DFT results

## AuGeLa2 in Fm-3m
HISS+SOC results
calculated energy gap: 0.00 eV

## InGa3AsSb3 in R3m
PBEsol results
calculated energy gap: 0.00 eV

## Sr6Bi3IBr2 in C2/m
HSE06 results
calculated energy gap: 1.30 eV

## FMnTe in P3m1, fixed MnSeF cell
HSE06 results
calculated energy gap: 0.00 eV

## MgZnS2 in I-42d, at 1 GPa
DD-r²SCANH results
calculated energy gap: 4.87 eV

## ordered Mg0.5Cd0.5O in R-3m
HSE06 results
calculated energy gap: 2.90 eV

## AlB3N4 in Cm
RS-DDH results
calculated energy gap: 4.25 eV

## MgZnSeTe in Cc
HSE06 results
calculated energy gap: 2.72 eV